When the elementary step AlH₂(N(CH₃)₃)* → AlH(N(CH₃)₃)* + H* over the Al-terminated Ni₂Al₃(101̄1) slab is calculated with optB88-vdW//rev-vdW-DF2 (remark: this method puts whole depositions too far uphill), the reaction energy with each species adsorbed separately is -0.12 eV. When the reaction O-H* + Y(EtCp)3 → O-Y(EtCp)2* + EtCpH (first ligand exchange) on hydroxylated bixbyite Y₂O₃(111) (3.1 bridging OH nm⁻²) (1.94 nm² cell) is calculated with ωB97M-V//r2SCAN+rVV10 (remark: not checked against measurements), the E_rxn (separated products vs. separated reactants) is -0.36 eV, the reaction energy ΔE, separated reactants → separated products, at the most favorable site found is -0.92 eV, the pre-desorption reaction energy, from separated reactants to adsorbed products is -1.48 eV and the product desorption energy is 1.12 eV. We ran rev-vdW-DF2 on r2SCAN+rVV10 geometries on the reaction Al-O + H2 → Al-H + H-O of one molecule with one Al-O bond in amorphous HfAl2O5 (at one 1.79 Å bond picked as typical, with the attacked Al bonded to 4 O, and the leaving O to 1 Al and 2 Hf at angles of 120° and 128° to the bond) (remark: the same calculation in r2SCAN+rVV10 missed its lab check on reaction energies; a learned potential made the glass; other bonds change too; the search is unsure in glasses with a metal; the attacked bond doesn't fully break) and found that its energy of the product minus that of the free molecule plus the empty glass is 2.05 eV. When the reaction Ru(chd)(CO)3* → Ru(chd)(CO)2* + CO* on Ru(10-15) (chd: 1,3-cyclohexadiene) is calculated with r2SCAN+rVV10//rev-vdW-DF2 (remark: this method puts whole depositions too far uphill), the reaction energy with each species adsorbed separately is -1.51 eV. We ran r2SCAN+rVV10 on the reaction GaCH3* → Ga* + CH3* (decomposition of an adsorbed fragment; the group's CH3 moves to a surface Ge atom that is two bonds from its site) bridging the two atoms of one dimer (Ge and Ge) on otherwise clean Ge(001)-(2×1) surface (2.56 nm² cell) (remark: not checked against measurements; the initial surface has a lower form; the surface rearranged as it relaxed) and found that its reaction energy ΔE is -0.88 eV. When the reaction AlH2(N(CH3)3)* → AlH(N(CH3)3)* + H* on Al-terminated D023-ZrAl3(110) is calculated with r2SCAN+rVV10//rev-vdW-DF2 (remark: this method puts whole depositions too far uphill), the reaction energy with each species adsorbed separately is 0.20 eV. When F transfer from adsorbed SiH₂F₂ to the Ni/Si-terminated NiSi(010) surface (unit cell with b < a < c) to give SiH₂F* and F* is calculated with r2SCAN+rVV10//rev-vdW-DF2 (remark: not checked against measurements; a bond is so stretched that an adsorbate may be little more than its pieces), the reaction energy with each species adsorbed separately is -0.62 eV. We ran r2SCAN+rVV10//rev-vdW-DF2 on the reaction Cu(iPr-amd)* → Cu(CH3CH(CH3)NC(CH3)NC(CH3)CH3)* + H* on Al/Cu-terminated θ-CuAl2(101) (iPr-amd: N,N'-diisopropylacetamidinate) (remark: this method puts whole depositions too far uphill) and found that its reaction energy with each species adsorbed separately is 0.61 eV. We ran rev-vdW-DF2 on r2SCAN+rVV10 geometries on the reaction Ca-O + NH3 → Ca-NH2 + H-O of one molecule with one Ca-O bond in CaMgSi₂O₆ in non-crystalline form (at one 2.38 Å bond picked for a low transition state, with the attacked Ca bonded to 5 O, and the leaving O to 1 Si and 3 Ca at angles of 112°, 118° and 136° to the bond) (remark: the same calculation in r2SCAN+rVV10 missed its lab check on reaction energies; a learned potential made the glass; other bonds change too; the search is unsure in glasses with a metal) and found that its energy of the product minus that of the free molecule plus the empty glass is 0.87 eV. We ran RPBE//rev-vdW-DF2 on the bond scission of adsorbed CH₃C(CH)(CH₂)NH₂ that gives CH₃C(C)(CH₂)NH₂* and H* on platinum (111) (remark: not checked against measurements) and found that its reaction energy with each species adsorbed separately is 0.11 eV. We ran RPBE//r2SCAN+rVV10 on the etch step F(g) → F (on its neighbour Si), with the surface's Si-Si parted (the first reaction of F• near the Si-Si back bond of (*Si)2(*SiH)SiF) on (2×1)-reconstructed Si(100) carrying one H on every dimer atom (1.18 nm² cell) (remark: not checked against measurements; its electronic state is in doubt) and found that its reaction energy from the separated reactants to the product is -3.12 eV. When the surface reaction SiH₄* → SiH₃* + H* over Mo(321) in the presence of 1.8 adsorbed acac groups per nm² (1.67 nm² cell, acac: acetylacetonate) is calculated with optB88-vdW//rev-vdW-DF2 (remark: not checked against measurements; an adsorbed state may be short-lived; it may split as it lands; the layer has a lower arrangement that the search missed), the reaction energy with each species adsorbed separately is -1.65 eV. When the bond scission of adsorbed NH₂NH that gives NH₂N* and H* on iridium (100) is calculated with r2SCAN+rVV10//rev-vdW-DF2 (remark: not checked against measurements), the reaction energy with each species adsorbed separately is -0.12 eV. When the reaction Rh(CH2CHCHCH2)(Cp)* → Rh(Cp)* + CH2CHCHCH2* on Rh(100) is calculated with rev-vdW-DF2 (remark: this method puts whole depositions too far uphill; an adsorbate's ring lies on the surface, and has nearly left its metal), the reaction energy with each species adsorbed separately is -0.45 eV. When CHCCHC(ads) → CCHCC(ads) + H(ads) on HfSi(210) (Si termination, b < c < a setting) is calculated with r2SCAN+rVV10//rev-vdW-DF2 (remark: not checked against measurements), the reaction energy with each species adsorbed separately is 0.57 eV. When the reaction O-H* + HfCl4 → O-HfCl3* + HCl (first ligand exchange) on monoclinic HfO₂(1̄11) bearing 2.3 terminal OH, 2.3 bridging OH and 2.3 H₂O per nm² (hydroxylated) (1.31 nm² cell) is calculated with RPBE//r2SCAN+rVV10 (remark: not checked against measurements), the ΔE_rxn (separated reactants → separated products, best site found) is -0.32 eV. When the reaction Al(iPr-amd)I* → AlI* + iPr-amd* on Al-terminated NiAl(100) (iPr-amd: N,N'-diisopropylacetamidinate) is calculated with optB88-vdW//rev-vdW-DF2 (remark: this method puts whole depositions too far uphill), the reaction energy with each species adsorbed separately is -0.36 eV. We ran RPBE//rev-vdW-DF2 on the CH₂CCHCCH* → CH₂CCHC* + CH* step on the ScSi(010) slab with Sc and Si in its terminating layer (bulk axis order c < a < b) (remark: not checked against measurements) and found that its reaction energy with each species adsorbed separately is 0.33 eV. We ran r2SCAN+rVV10//rev-vdW-DF2 on the reaction SiClN(C(CH3)(NCH3))(CH3)* → Me-amd* + SiCl* on Co/Si-terminated CoSi2(110) (Me-amd: N,N'-dimethylacetamidinate) (remark: not checked against measurements) and found that its reaction energy with each species adsorbed separately is -0.72 eV. We ran PBE0-D3(BJ) on r2SCAN+rVV10 geometries on the reaction Zn-O + H2O → Zn-OH + H-O of one molecule with one Zn-O bond in ZnSnO₃ in non-crystalline form (at one 1.98 Å bond picked for a low product, with the attacked Zn bonded to 5 O, and the leaving O to 2 Zn and 2 Sn at angles of 94°, 102° and 108° to the bond) (remark: the same calculation in r2SCAN+rVV10 missed its lab check on reaction energies; a learned potential made the glass; other bonds change too; the search is unsure in glasses with a metal; the attacked bond doesn't fully break) and found that its energy of the product minus that of the free molecule plus the empty glass is -0.15 eV. We ran optB88-vdW//rev-vdW-DF2 on loss of CH₃CH(CH₂)CH₃ from Al(CH₃CH(CH₂)CH₃)2(EtCp)* to give Al(CH₃CH(CH₂)CH₃)(EtCp)* and CH₃CH(CH₂)CH₃* on the mixed Al/Ru termination of RuAl(110) (remark: this method puts whole depositions too far uphill; an adsorbate's ring lies on the surface, and has nearly left its metal) and found that its reaction energy with each species adsorbed separately is -0.16 eV. We ran optB88-vdW//rev-vdW-DF2 on the reaction Si2H6* → SiH3SiH2* + H* on Si-terminated tetragonal WSi2(112) precovered with 4.0 N(CH3)2 per nm² (1.24 nm² cell) (remark: not checked against measurements) and found that its reaction energy with each species adsorbed separately is -0.68 eV. When the reaction Si-O + H2S → Si-SH + H-O of one molecule with one Si-O bond in Si₃₀C₁₀O₅₅H₃₀ supercell representing OSG (SiCOH) with 1 terminal methyl per 3 Si (at one 1.63 Å bond picked for a low transition state, with the attacked Si bonded to 4 O, and the leaving O to 2 Si at an angle of 126° to the bond) is calculated with r2SCAN on r2SCAN+rVV10 geometries (remark: the same calculation in r2SCAN+rVV10 missed its lab check on reaction energies; the glass is a bond-switching model), the energy of the product minus that of the free molecule plus the empty glass is 0.84 eV. When the ligand transfer F* + SiF3Cl → Cl* + SiF4, which hands Cl to a top Ga atom (originally bonded to 3 F and 2 O) on fluorinated β-Ga₂O₃(010) with 11.6 F/nm² (1.37 nm² cell) is calculated with ωB97M-V//r2SCAN+rVV10 (remark: not checked against measurements; the ligand ends on another atom; the surface is metastable, as it has a lower form), the ΔE_r from the lowest-energy bound state found to the separated products is 0.67 eV. We ran r2SCAN on r2SCAN+rVV10 geometries on the reaction Hf-O + HBr → Hf-Br + H-O of one molecule with one Hf-O bond in HfSiO₄ in non-crystalline form (at one 1.95 Å bond picked for a low product, with the attacked Hf bonded to 6 O, and the leaving O to 2 Hf at an angle of 107° to the bond) (remark: the same calculation in r2SCAN+rVV10 missed its lab check on reaction energies; a learned potential made the glass; other bonds change too; the search is unsure in glasses with a metal; the molecule splits at another bond first; the attacked bond doesn't fully break) and found that its energy of the product minus that of the free molecule plus the empty glass is -0.98 eV. We ran HSE06-D3(BJ)//r2SCAN+rVV10 on the etch step (*N)3Si(NH2) + HCl(g) → (*N)3SiCl + NH3(g) (HCl replacing NH2) on amorphous Si₃N₄ slab bearing 4.3 NH₂ and 4.3 NH per square nanometer of surface (at the Si that starts bonded to N at 1.72, N at 1.75, N at 1.77 and N at 1.77 Å, whose 1.72 Å bond breaks, 1.16 nm² cell) (remark: not checked against measurements; its edge-sharing tetrahedra may be unusually reactive; one patch of a glass that a learned potential made; one site of one small amorphous model; the surface is metastable, as it has a lower form) and found that its energy of reaction for infinitely separated reactants and products is -0.64 eV, its energy change on forming the adsorbed products from the separated reactants is -1.06 eV and its desorption energy of the gas-phase product is 0.42 eV. We ran optB88-vdW//rev-vdW-DF2 on Cl loss from SiH₃Cl* to form SiH₃* and Cl* on the Si-terminated (111) facet of C54-type TiSi₂ already bearing 5.9 I adatoms per nm² (1.36 nm² cell) (remark: not checked against measurements; the surface itself rearranges; the layer has a lower arrangement that the search missed) and found that its reaction energy with each species adsorbed separately is -0.03 eV. When the reaction Si-O + HF → Si-F + H-O of one molecule with one Si-O bond in Na₂Si₂O₅ in non-crystalline form (lowest found in a search over such bonds) is calculated with r2SCAN+rVV10 (remark: this method missed its lab check on reaction energies; a learned potential made the glass; the search is unsure in glasses with a metal; the attacked bond doesn't fully break), the energy of the product minus that of the free molecule plus the empty glass is -1.46 eV. When adsorbed CH₃C(CH)CH₃ splitting into adsorbed CH₃CCH₃ and CH on tetragonal MoSi₂(110) with Mo/Si termination is calculated with r2SCAN+rVV10//rev-vdW-DF2 (remark: not checked against measurements), the reaction energy with each species adsorbed separately is -0.69 eV. When F atom transfer from adsorbed MoF₂ to the Si-terminated Mo₅Si₃(110) surface, leaving MoF* is calculated with rev-vdW-DF2 (remark: this method puts whole depositions too far uphill), the reaction energy with each species adsorbed separately is -0.46 eV. When the reaction Ti(CH3CH(CH3)O)(NH3)* → Ti(CH3CH(CH3)OH)(NH2)* on N/Ti-terminated TiN(100) is calculated with r2SCAN+rVV10//rev-vdW-DF2 (remark: this method puts whole depositions too far uphill), the reaction energy with each species adsorbed separately is 0.79 eV. We ran rev-vdW-DF2//r2SCAN+rVV10 on the ligand transfer F* + AlCl(CH3)2 → CH3* + AlFCl(CH3), which hands CH3 to a top Ga atom (originally bonded to 3 N and 3 F) on GaN(0001), with three F for every four top Ga atoms (1.40 nm² cell) (remark: not checked against measurements; the polar slab has an unscreened field) and found that its energy of the adsorbed product state with respect to the separated reactants is -3.92 eV and its E_rxn for the most stable form of the surface found, isolated reactants to isolated products is -1.05 eV.